Calculated properties

formula; case; method; remark; result
stack of two antiparallel SnS₂ monolayers slipping from the AbC AcB to the AbC BaC stacking sequence; biaxial strain ε = -4%, site order: bottom to top, uppercase = anion; rev-vdW-DF2; not checked against measurements; "lattice constant (fixed at the lone layer's with this strain) 3.529 Å; change in the electrostatic potential step (vacuum above minus below) -10.7 mV; switchable 2D polarization (half the magnitude of the change in the vertical dipole per area) 0.047 pC/m; 2D elastic constant C11 of one layer 97.1 N/m; 2D elastic constant C12 of one layer 28.1 N/m"
parallel BN bilayer along the Ab Bc → Ab Ca sliding path; biaxial strain ε = -2%, site order: bottom to top, uppercase = anion; optB86b-vdW; not checked against measurements; "lattice constant (fixed at the lone layer's with this strain) 2.460 Å; change in the electrostatic potential step (vacuum above minus below) -252.1 mV; switchable 2D polarization (half the magnitude of the change in the vertical dipole per area) 1.116 pC/m; 2D elastic constant C11 of one layer 328.0 N/m; 2D elastic constant C12 of one layer 90.1 N/m"
a 5-layer stack of WSe2 in AbA CaC AcA BaB AbA stacking; sites lettered from the bottom, anions in capitals; rev-vdW-DF2; not checked against measurements; "lattice constant (fixed at the lone layer's) 3.299 Å; interlayer binding energy (per interface) 22.79 meV/Å²; electrostatic potential step (vacuum above minus below) 106.4 mV; out-of-plane 2D polarization (positive upward) 0.942 pC/m"
bilayer of WSSe (S-W-Se from the bottom) sliding from AbA BaB to AbA CbC stacking; registry given bottom first, anions in caps; DFT-LDA; not checked against measurements; "lattice constant (fixed at the lone layer's) 3.191 Å; change in the electrostatic potential step (vacuum above minus below) -14.4 mV; switchable 2D polarization (half the magnitude of the change in the vertical dipole per area) 0.064 pC/m; sliding barrier (out of AbA BaB stacking) 35.05 meV per unit cell; sliding barrier per area (out of AbA BaB stacking) 3.975 meV/Å²; sliding barrier (out of AbA CbC stacking) 2.19 meV per unit cell"
vdW trilayer of MoSe₂ (AbA, bottom), WSe₂ (BaB, middle) and MoSe₂ (AbA, top); site letters run upward, cations lowercase and anions uppercase, layers constrained to equal in-plane lattice constants; r²SCAN+rVV10; not checked against measurements; "lattice constant 3.303 Å; biaxial strain of the MoSe2 layer 0.01 %; biaxial strain of the WSe2 layer -0.02 %; interlayer binding energy (per interface) 22.08 meV/Å²; electrostatic potential step (vacuum above minus below) 0.0 mV; out-of-plane 2D polarization (positive upward) 0.000 pC/m"
a 5-layer stack of MoS2 in AbA CaC AcA BaB AbA stacking; sites lettered from the bottom, anions in capitals; optB86b-vdW; not checked against measurements; "lattice constant (fixed at the lone layer's) 3.161 Å; interlayer binding energy (per interface) 25.28 meV/Å²; electrostatic potential step (vacuum above minus below) 118.2 mV; out-of-plane 2D polarization (positive upward) 1.047 pC/m"
a bilayer of MoSSe (Se-Mo-S from the bottom) on MoSSe (S-Mo-Se from the bottom) sliding from AbA BcB to AbA CaC stacking; sites lettered from the bottom, anions in capitals; optB86b-vdW; not checked against measurements; "lattice constant (fixed at the lone layer's) 3.225 Å; change in the electrostatic potential step (vacuum above minus below) 75.8 mV; switchable 2D polarization (half the magnitude of the change in the vertical dipole per area) 0.336 pC/m; 2D elastic constant C11 of one layer 127.1 N/m; 2D elastic constant C12 of one layer 28.4 N/m"
5-layer stack of WS2 in AbA CaC AbA BaB AcA stacking; registry given bottom first, anions in caps; rev-vdW-DF2; not checked against measurements; "lattice constant (fixed at the lone layer's) 3.170 Å; interlayer binding energy (per interface) 22.62 meV/Å²; electrostatic potential step (vacuum above minus below) -61.2 mV; out-of-plane 2D polarization (positive upward) -0.542 pC/m"
a parallel bilayer of PtS2 on GaS sliding from AbbA BcA to AbbA CaB stacking; sites lettered from the bottom, anions in capitals, strained to a common lattice; DFT-LDA; not checked against measurements; "lattice constant 3.525 Å; change in the electrostatic potential step (vacuum above minus below) 174.9 mV; switchable 2D polarization (half the magnitude of the change in the vertical dipole per area) 0.774 pC/m; sliding barrier (out of AbbA BcA stacking) 22.11 meV per unit cell; sliding barrier per area (out of AbbA BcA stacking) 2.054 meV/Å²; sliding barrier (out of AbbA CaB stacking) 17.10 meV per unit cell"
stack of two identically oriented MoSe₂ monolayers gliding from the AbA BcB to the AbA CaC arrangement; compressed along the stacking direction at 4 GPa, stacking written bottom first, anions in caps; optB86b-vdW; not checked against measurements; "lattice constant (fixed at the lone layer's) 3.291 Å; change in the electrostatic potential step (vacuum above minus below) 191.9 mV; switchable 2D polarization (half the magnitude of the change in the vertical dipole per area) 0.849 pC/m; 2D elastic constant C11 of one layer 116.4 N/m; 2D elastic constant C12 of one layer 25.3 N/m"
parallel bilayer of CdI2-type PbCl2 on InSe sliding from AbbA BcA to AbbA CaB stacking; site letters run upward, cations lowercase and anions uppercase, layers constrained to equal in-plane lattice constants; DFT-LDA; not checked against measurements; "lattice constant 4.011 Å; change in the electrostatic potential step (vacuum above minus below) -64.2 mV; switchable 2D polarization (half the magnitude of the change in the vertical dipole per area) 0.284 pC/m; sliding barrier (out of AbbA CaB stacking) 25.16 meV per unit cell; sliding barrier per area (out of AbbA CaB stacking) 1.805 meV/Å²; sliding barrier (out of AbbA BcA stacking) 14.73 meV per unit cell"
an α-In2Se3-type monolayer of In2Se3; at -1% biaxial strain, relaxed from a polar start, fourfold metal below and sixfold above; DFT (r2SCAN); not checked against measurements; "lattice constant 4.012 Å; thickness between its outer atomic planes 6.79 Å; height of the middle anion above the metals' mean 0.406 Å; out-of-plane 2D polarization (positive upward) -12.07 pC/m; electrostatic potential step (vacuum above minus below) -1.363 V; mean in-plane 2D stress (positive if tensile) -1.08 N/m"
a bilayer of α-In2Se3-type In2S3 (fourfold side up) on α-In2Se3-type In2S3 (fourfold side down) sliding from AbBcA BcAaB to AbBcA CaBbC stacking; sites lettered from the bottom, anions in capitals; rev-vdW-DF2; not checked against measurements; lattice constant (fixed at the lone layer's) 3.891 Å
a bilayer of MoSSe (Se-Mo-S from the bottom) on WSe2 sliding from AbA BcB to AbA CaC stacking; sites lettered from the bottom, anions in capitals, strained to a common lattice; rev-vdW-DF2; not checked against measurements; "lattice constant 3.263 Å; change in the electrostatic potential step (vacuum above minus below) 93.1 mV; switchable 2D polarization (half the magnitude of the change in the vertical dipole per area) 0.412 pC/m"
3-layer stack of H-MoTe2 in AbA BcB CbC stacking; registry given bottom first, anions in caps; optB86b-vdW; not checked against measurements; "lattice constant (fixed at the lone layer's) 3.518 Å; interlayer binding energy (per interface) 25.47 meV/Å²; electrostatic potential step (vacuum above minus below) -56.9 mV; out-of-plane 2D polarization (positive upward) -0.504 pC/m"
5-layer stack of InSe in AbbA CaaC AbbA CaaC AbbA stacking; registry given bottom first, anions in caps; rev-vdW-DF2; not checked against measurements; "lattice constant (fixed at the lone layer's) 4.035 Å; interlayer binding energy (per interface) 15.86 meV/Å²; electrostatic potential step (vacuum above minus below) 0.0 mV; out-of-plane 2D polarization (positive upward) 0.000 pC/m"
antiparallel bilayer of GaSe-type AlTe on InSe sliding from AbbA BaaB to AbbA CbbC stacking; site letters run upward, cations lowercase and anions uppercase, layers constrained to equal in-plane lattice constants; rev-vdW-DF2; not checked against measurements; "lattice constant 4.062 Å; change in the electrostatic potential step (vacuum above minus below) 21.5 mV; switchable 2D polarization (half the magnitude of the change in the vertical dipole per area) 0.095 pC/m"
monolayer Ga₂S₃ in the α-In₂Se₃ structure; under +1% biaxial strain, relaxed from a polar initial structure, fourfold-coordinated metal at the bottom and sixfold-coordinated metal on top; r²SCAN+rVV10; not checked against measurements; "lattice constant 3.629 Å; thickness between its outer atomic planes 5.87 Å; height of the middle anion above the metals' mean 0.327 Å; out-of-plane 2D polarization (positive upward) -13.87 pC/m; electrostatic potential step (vacuum above minus below) -1.567 V; mean in-plane 2D stress (positive if tensile) 1.55 N/m"
stack of two antiparallel PtS₂ monolayers slipping from the AbC AcB to the AbC BaC stacking sequence; registry given bottom first, anions in caps; DFT-LDA; not checked against measurements; "lattice constant (fixed at the lone layer's) 3.519 Å; change in the electrostatic potential step (vacuum above minus below) -280.2 mV; switchable 2D polarization (half the magnitude of the change in the vertical dipole per area) 1.241 pC/m; sliding barrier 30.05 meV per unit cell; sliding barrier per area 2.803 meV/Å²; peak interlayer shear stress 708 MPa"
a 3-layer stack of WSi2N4 in AbBcBbA BcCaCcB CaAbAaC stacking; sites lettered from the bottom, anions in capitals; optB86b-vdW; not checked against measurements; "lattice constant (fixed at the lone layer's) 2.908 Å; interlayer binding energy (per interface) 27.48 meV/Å²; electrostatic potential step (vacuum above minus below) 282.7 mV; out-of-plane 2D polarization (positive upward) 2.503 pC/m"
a parallel bilayer of PtSe2 on SnS2 sliding from AbC AbC to AbC BcA stacking; sites lettered from the bottom, anions in capitals, strained to a common lattice; rev-vdW-DF2; not checked against measurements; "lattice constant 3.695 Å; change in the electrostatic potential step (vacuum above minus below) 73.2 mV; switchable 2D polarization (half the magnitude of the change in the vertical dipole per area) 0.324 pC/m"
bilayer of H-WSTe (S-W-Te from the bottom) on WSe2 sliding from AbA BcB to AbA CaC stacking; site letters run upward, cations lowercase and anions uppercase, layers constrained to equal in-plane lattice constants; r²SCAN+rVV10; not checked against measurements; "lattice constant 3.326 Å; biaxial strain of the WSe2 layer 0.68 %; biaxial strain of the H-WSTe (S-W-Te from the bottom) layer -0.72 %; magnitude of the electrostatic potential step across a lone H-WSTe layer on this lattice 1.475 V; change in the electrostatic potential step (vacuum above minus below) 128.0 mV; switchable 2D polarization (half the magnitude of the change in the vertical dipole per area) 0.567 pC/m"
a parallel bilayer of WS2 on MoS2 sliding from AbA BcB to AbA CaC stacking; sites lettered from the bottom, anions in capitals, strained to a common lattice; rev-vdW-DF2; not checked against measurements; "lattice constant 3.167 Å; change in the electrostatic potential step (vacuum above minus below) 122.9 mV; switchable 2D polarization (half the magnitude of the change in the vertical dipole per area) 0.544 pC/m"